Simulation summary

Calculations on the (0 1 0) surface of kyanite (Al2SiO5) (P-1) (Al2O4 termination above AlSi2O4, from the bulk band edges) with DFT-r2SCAN yield a valence band maximum below the vacuum level of 7.47 eV.
With DFT-HSE06, we obtain for a rhombohedral DyNaSe2(10-14) slab (R-3m) (DyNaSe2 termination above DyNaSe2, from the bulk band edges) (remark: 4f levels left out) a valence band maximum below the vacuum level of 5.50 eV.
Calculations on a calcite-type GaBO3(01-12) slab (a half layer of BO termination above O, from the bulk band edges) with DFT-r2SCAN yield a valence band maximum below the vacuum level of 8.97 eV.
With DFT-r2SCAN, we obtain for a triclinic Li3GaB2O6(0 1 1) slab (P-1) (Li termination above LiO2, from the bulk band edges) a valence band maximum below the vacuum level of 6.52 eV.
With r2SCAN+rVV10, we obtain for a monoclinic KOH·4H2O(1 1 -1) slab (P2_1/c) (O termination above KH3, from the bulk band edges) a valence band maximum below the vacuum level of 6.58 eV.
Calculations on a monoclinic TiMnO4(1 1 -1) slab (P2_1/c) (O termination above MnTiO2, from the bulk band edges) with r2SCAN+U yield a valence band maximum below the vacuum level of 7.64 eV.
Calculations on an orthorhombic NbInBa4O8(1 1 1) slab (Cmmm) (O termination above 2 Ba, from the bulk band edges) with DFT-HSE06 yield a valence band maximum below the vacuum level of 4.62 eV.
With DFT-r2SCAN, we obtain for the (100) surface of Mg2Ti3O8 (C2/m) (ending in Mg over 4 O, from the bulk band edges) a valence band maximum below the vacuum level of 5.93 eV.
With DFT-r2SCAN, we obtain for the (10-11) surface of Sr2CaO3 (P-3m1) (ending in half a plane of Sr over O and Sr, from the bulk band edges) a valence band maximum below the vacuum level of 3.45 eV.
With DFT-HSE06, we obtain for the (010) surface of MgZnSe2 (Pmn21) (ending in ZnSe over ZnSe, from the bulk band edges) a valence band maximum below the vacuum level of 6.71 eV.
With DFT-HSE06, we obtain for a monoclinic GaInCu2Te2Se2(1 1 0) slab (C2) (Cu termination above Se, from the bulk band edges) a valence band maximum below the vacuum level of 5.29 eV.
Calculations on a cubic Cd3HgTe4(1 1 0) slab (P-43m) (HgCdTe2 termination above Cd2Te2, from the bulk band edges) with DFT-HSE06 yield a valence band maximum below the vacuum level of 5.65 eV.